Simulation summary

* VAg2LiO4 (I-4, no. 82): DFT (r2SCAN) calculated VBM–CBM gap 1.78 eV
* NbCrO5 (P21/c, no. 14): r2SCAN+U+rVV10 crystallographic density Dx 4.16 g/cm3
* VBrF2 (I41/amd, no. 141): r2SCAN+U bulk modulus B0 54 GPa
* Ba2CaRuSb3 (P21/m), compare: mixture: RPBE against the same mixture relaxed again ΔE_RPBE vs. competing-phase mixture 82 meV atom⁻¹
* SrNi2P2O8 (R-3, no. 148): r2SCAN+U formation enthalpy -2.42 eV/atom
* AlMgAsTe (P3m1, no. 156): AFQMC on cohesion (against r2SCAN+rVV10) ΔE_coh (AFQMC − DFT) -0.11 eV/atom
* CoFeNb2 (Cm, no. 8): DFT (r2SCAN) (remark: the magnetic order is undecided) maximum atomic magnetic moment μ_max 2.72 μ_B, saturation magnetization 0.53 T, absolute value of the spin polarization at EF 5 %, ferromagnetic stabilization energy relative to the lowest competing magnetic order 2 meV per magnetic atom
* Li3Sc4Cr3O24C6 (P-1, no. 2): DFT (r2SCAN) bulk modulus B0 73 GPa
* Sr3IrO5 (C2/c): DFT (r2SCAN) (remark: the magnetic order is undecided) maximum atomic magnetic moment μ_max 0.47 μ_B, saturation magnetization 0.03 T, ferromagnetic stabilization energy relative to the lowest competing magnetic order 0.0 meV per magnetic atom
* ZrAl2MgN4 (Pc, no. 7): DFT (r2SCAN) crystallographic density Dx 3.88 g/cm3, energy relative to competing phases 102 meV atom⁻¹, crystal binding energy relative to isolated atoms 5.74 eV/atom
* ScFeNiZnO5 (P3m1, no. 156): r2SCAN+U atomic volume 11.1 Å³/atom
* MoMn2Si (Fm-3m, no. 225): DFT (r2SCAN) formation enthalpy -0.12 eV/atom